Calculated properties

DFT (LDA) predicts that ordered HgSe$_{0.25}$S$_{0.75}$ in P$\bar{4}$3m has an energy of mixing ΔE$_{mix}$ (reference states: HgS and HgSe, both in space group F$\bar{4}$3m) of 3.260 meV atom⁻¹.
Stillinger-Weber (force field) gives ordered HgSe$_{0.5}$S$_{0.5}$ in P$\bar{4}$m2 an energy of mixing ΔE$_{mix}$ (reference states: HgS and HgSe, both in space group F$\bar{4}$3m) of 3.658 meV atom⁻¹.
DFT-HSE06 gives Hg4Se3S in P-43m (remark: doubtful: it includes the strain energy of another functional's geometry) an energy of mixing ΔE$_{mix}$ (reference states: HgS and HgSe, both in space group F$\bar{4}$3m) of 5.695 meV atom⁻¹.